Calculated properties

PET-OMAD-S+D3(BJ) (machine-learned potential) run on SeTe5Zn6 (space group P3m1, trigonal), ε_[1-100] = +1%, uniaxial finished: volume = 26.2 Å³ per atom
rev-vdW-DF2 run on Ge2Sc2Te5 (space group P-3m1, trigonal), +0.8% (0001) biaxial strain finished: volume = 28.8 Å³ per atom
PET-MAD-S 1.6 (machine-learned potential) run on lithium cesium chromate (space group F-43m, cubic), -3% (111) biaxial strain finished: volume = 18.2 Å³ per atom
PET-OMAD-S+D3(BJ) (machine-learned potential) run on ScInN2 (space group R-3m) finished: volume = 11.6 Å³ per atom
PBE+D3(BJ) run on W3MoS8 (space group P-6m2) finished: volume = 17.4 Å³ per atom
GGA-PBEsol run on Br2CsISn perovskite (space group P4/mmm, tetragonal), ε_[110] = +1%, uniaxial finished: volume = 41.4 Å³ per atom
GGA-PBEsol run on HgPbSSe (space group R3m, rhombohedral) finished: volume = 24.2 Å³ per atom
GGA-PBEsol run on MnO3Zr (space group R-3, rhombohedral), ε_[1-100] = -0.8%, uniaxial finished: volume = 11.9 Å³ per atom
PET-OMat-S (machine-learned potential) run on CrMo3N4 (space group P2/m, monoclinic), +2% (001) biaxial strain finished: volume = 9.9 Å³ per atom
GGA-PBEsol run on Ir2Ti3W3 (space group Pmm2, orthorhombic), +1.2% (001) biaxial strain finished: volume = 15.4 Å³ per atom
GGA-PBEsol run on CoO3Sc (space group P4mm, tetragonal), under an applied pressure of 3 GPa finished: volume = 10.6 Å³ per atom
PBE+D3(BJ) run on PtSTe (space group P3m1, trigonal), under an applied pressure of 1 GPa finished: volume = 19.8 Å³ per atom